DFT results

DFT-PBEsol run on FeCo4(110) in I4/m, slab thickness = 13.2 Å finished: near-Fermi-level density of states (DOS, window half-width ≈ 0.2 eV) = 1.152 states/eV per atom, spin polarization near the Fermi level = -73.28 %, maximum local spin moment = 2.663 μB
DFT-r2SCAN run on Zr5NiZn4 in P4/mmm, (101) surface, 9.6 Å film finished: near-Fermi-level density of states (DOS, window half-width ≈ 0.2 eV) = 0.831 states/eV per atom
DFT-r2SCAN run on Hf5MoRu4(110) in P4/mmm, slab thickness = 9.1 Å finished: near-Fermi-level density of states (DOS, window half-width ≈ 0.2 eV) = 0.834 states/eV per atom
r2SCAN+SOC run on HfZrBi(100) in I4mm, slab thickness = 11.2 Å finished: near-Fermi-level density of states (DOS, window half-width ≈ 0.2 eV) = 0.900 states/eV per atom
r2SCAN+SOC run on Au5Ag6Ga(001) in Immm, slab thickness = 17.9 Å finished: near-Fermi-level density of states (DOS, window half-width ≈ 0.2 eV) = 0.247 states/eV per atom
N12 run on Nb2Fe(100) in I4/mmm, slab thickness = 7.8 Å finished: near-Fermi-level density of states (DOS, window half-width ≈ 0.2 eV) = 1.396 states/eV per atom, spin polarization near the Fermi level = -8.81 %, maximum local spin moment = 1.888 μB
r2SCAN+SOC run on Hf6InN(11-20) in R-3, slab thickness = 12.6 Å finished: near-Fermi-level density of states (DOS, window half-width ≈ 0.2 eV) = 0.852 states/eV per atom
rev-vdW-DF2 run on Y2CuGa, (110)-oriented film, about 7 Å thick, with indium in place of the outermost gallium (remark: doubtful) finished: near-Fermi-level density of states (DOS, window half-width ≈ 0.2 eV) = 0.671 states/eV per atom
DFT-PBEsol run on LaNiCu2(001) in P-1, slab thickness = 6.0 Å finished: near-Fermi-level density of states (DOS, window half-width ≈ 0.2 eV) = 0.928 states/eV per atom
DFT-PBEsol run on Ta4CoSi in I422 finished: near-Fermi-level density of states (DOS, window half-width ≈ 0.2 eV) = 0.890 states/eV per atom, Hill-averaged shear modulus GH = 104.9 GPa, Young's modulus (Voigt–Reuss–Hill average) = 273.7 GPa, elastic stiffness c11 = 356.3 GPa, elastic stiffness c12 = 192.1 GPa, elastic stiffness c13 = 158.8 GPa
DFT-HSE06 run on MgAg3Ga3, (10-11)-oriented film, thickness ≈ 13 Å, indices referred to the ordered cell, Cu substituted for the outermost Ag (remark: doubtful) finished: near-Fermi-level density of states (DOS, window half-width ≈ 0.2 eV) = 0.241 states/eV per atom
DFT-r2SCAN run on SrSn4 in Cmcm, (110) surface, 4.6 Å film finished: near-Fermi-level density of states (DOS, window half-width ≈ 0.2 eV) = 0.347 states/eV per atom
DFT-r2SCAN run on Zr2CoGa(010) in P21/m, slab thickness = 3.7 Å finished: near-Fermi-level density of states (DOS, window half-width ≈ 0.2 eV) = 0.842 states/eV per atom
optPBE-vdW run on Ca3Ga2Ge4 in C2/m finished: near-Fermi-level density of states (DOS, window half-width ≈ 0.2 eV) = 0.148 states/eV per atom
BEEF-vdW run on IrRhAl2 in Fm-3m finished: near-Fermi-level density of states (DOS, window half-width ≈ 0.2 eV) = 0.334 states/eV per atom, Fermi-surface average of vF = 4.457 10⁵ m/s
DFT-PBEsol run on AlB2-type ScB2(10-11) in P6/mmm, slab thickness = 4.3 Å finished: near-Fermi-level density of states (DOS, window half-width ≈ 0.2 eV) = 0.677 states/eV per atom
DFT-r2SCAN run on Nb5Pd4As4, (110)-oriented film, about 7 Å thick, with platinum in place of the outermost palladium finished: near-Fermi-level density of states (DOS, window half-width ≈ 0.2 eV) = 0.495 states/eV per atom
DFT-HSE06 run on VPd5Au2 in I4/mmm finished: near-Fermi-level density of states (DOS, window half-width ≈ 0.2 eV) = 0.363 states/eV per atom
MS-B86bl run on ordered Hf2In0.5Ga0.5N in P-6m2 finished: near-Fermi-level density of states (DOS, window half-width ≈ 0.2 eV) = 0.300 states/eV per atom
DFT-PBEsol run on Ta3Mo in Immm finished: near-Fermi-level density of states (DOS, window half-width ≈ 0.2 eV) = 0.926 states/eV per atom, Fermi-surface average of vF = 4.933 10⁵ m/s
optB88-vdW run on Mn in Cmcm finished: near-Fermi-level density of states (DOS, window half-width ≈ 0.2 eV) = 1.261 states/eV per atom
DFT-r2SCAN run on Nb4V2Mo3(10-10) in P-3m1, slab thickness = 15.5 Å finished: near-Fermi-level density of states (DOS, window half-width ≈ 0.2 eV) = 1.035 states/eV per atom
optB88-vdW run on PdSe, (11-20)-oriented film, about 11 Å thick, with tellurium in place of the outermost selenium finished: near-Fermi-level density of states (DOS, window half-width ≈ 0.2 eV) = 0.458 states/eV per atom
WC run on Rh2Pd(0001) in P-3m1, slab thickness = 19.8 Å finished: near-Fermi-level density of states (DOS, window half-width ≈ 0.2 eV) = 1.831 states/eV per atom
DFT-PBEsol run on SrIr2Si2, (100)-oriented film, thickness ≈ 8 Å, indices referred to the ordered cell, Ni substituted for the outermost Ir finished: near-Fermi-level density of states (DOS, window half-width ≈ 0.2 eV) = 0.661 states/eV per atom
DFT-r2SCAN run on CaZn in Pm-3m, (110) surface, 10.2 Å film finished: near-Fermi-level density of states (DOS, window half-width ≈ 0.2 eV) = 0.769 states/eV per atom
DFT-PBEsol run on Ta2Nb in I4/mmm finished: near-Fermi-level density of states (DOS, window half-width ≈ 0.2 eV) = 1.387 states/eV per atom, Fermi-surface average of vF = 4.891 10⁵ m/s, Hill-averaged shear modulus GH = 62.03 GPa, Young's modulus (Voigt–Reuss–Hill average) = 168.6 GPa, elastic stiffness c11 = 287.2 GPa, elastic stiffness c12 = 150.0 GPa
DFT-PBEsol run on Ti2Co2Pd(100) in P4/mbm, slab thickness = 6.7 Å finished: near-Fermi-level density of states (DOS, window half-width ≈ 0.2 eV) = 0.913 states/eV per atom
DFT (LDA) run on WCrB(100) in Pnma, slab thickness = 8.8 Å finished: near-Fermi-level density of states (DOS, window half-width ≈ 0.2 eV) = 0.753 states/eV per atom
DFT-r2SCAN run on Mg3Y3Zn2Al(10-10) in P-62m, slab thickness = 13.1 Å finished: near-Fermi-level density of states (DOS, window half-width ≈ 0.2 eV) = 0.798 states/eV per atom
vdW-DF-C09 run on AuAg2S2 in I4/mmm finished: near-Fermi-level density of states (DOS, window half-width ≈ 0.2 eV) = 0.209 states/eV per atom
r2SCAN+rVV10 run on Ir2Co(100) in C2/m, slab thickness = 14.0 Å finished: near-Fermi-level density of states (DOS, window half-width ≈ 0.2 eV) = 1.010 states/eV per atom, spin polarization near the Fermi level = -12.53 %, maximum local spin moment = 2.130 μB